When HgFe2S2 (space group I4/mmm, #139) is calculated with r2SCAN+rVV10, the theoretical smallest valence-to-conduction band separation at the same k-point is 0.54 eV and the theoretical SOC-corrected band gap is 0.44 eV.